Calculated properties

## As1 Ga2 Sb1 [P1], Cm-type order, 58% pairs of dissimilar atoms
DFT (r2SCAN) results
ΔE vs. P3m1 order: -6.326 meV atom⁻¹